Computed values

- Li₂SiP₂ in P4̄m2, No. 115: r2SCAN meta-GGA ΔHf -0.48 eV/atom
- Ga₂PSCl in Pmn2₁, No. 31: r2SCAN+D4 ΔHf -0.86 eV/atom
- BiMgBaH in P3m1, No. 156: r2SCAN meta-GGA ΔHf -0.80 eV/atom
- SnNb₄HfC₄ in R3̄m, No. 166: GGA-PBEsol ΔHf -0.69 eV/atom
- Ni₂ScLuB₈ in Amm2, No. 38: GGA-PBEsol ΔHf -0.60 eV/atom
- Rb₅NO₆H₄ in P1, No. 1: HSE06+D3 ΔHf -1.30 eV/atom
- Mo₂In₂BaO₈ in R3̄m, No. 166: r2SCAN meta-GGA ΔHf -2.12 eV/atom
- LiGaTe₂O₆ in P2₁/c, No. 14: r2SCAN meta-GGA ΔHf -1.47 eV/atom
- Li₃NaB₄O₈ in P1, No. 1: r2SCAN meta-GGA ΔHf -2.49 eV/atom
- LuMgPb in I4/mmm: r2SCAN+rVV10 ΔHf -0.45 eV/atom
- double perovskite MoMgBa₂O₆: r2SCAN meta-GGA ΔHf -2.89 eV/atom
- OsReO6 in P4/mmm: GGA-PBEsol ΔHf -1.42 eV/atom
- Au₃Cu in Pm3̄m, No. 221: r2SCAN meta-GGA ΔHf -0.02 eV/atom; vs experiment: Au3Cu (phase not stated): formation enthalpy = -16.1 kJ/mol (298 K)
- Ba2Ca2TlBi in P4mm: r2SCAN meta-GGA ΔHf -0.73 eV/atom
- Pd₂Li₄As in R3̄m, No. 166: r2SCAN meta-GGA ΔHf -0.46 eV/atom
- ThNI in R3̄m, No. 166: r2SCAN+rVV10 ΔHf -1.96 eV/atom
- Pd₇CaH₂ in Fm3̄m, No. 225: r2SCAN meta-GGA ΔHf -0.29 eV/atom
- NiScAsH in P6̄m2, No. 187: r2SCAN meta-GGA ΔHf -0.85 eV/atom
- PSBr in Pbcm, No. 57: r2SCAN+D4 ΔHf -0.26 eV/atom
- Sn₃O₄ in Aea2, No. 41: r2SCAN meta-GGA ΔHf -1.58 eV/atom
- TaSbO₄ in C2/c, No. 15: r2SCAN+D4 ΔHf -2.46 eV/atom
- GaBeCo₄Si₂ in P4/mmm, No. 123: r2SCAN meta-GGA ΔHf -0.36 eV/atom
- Cs₃SbSe₄ in R3c, No. 161: r2SCAN+rVV10 ΔHf -1.06 eV/atom
- Zr₂HfB₂C₂ in R3̄m, No. 166: r2SCAN meta-GGA ΔHf -1.02 eV/atom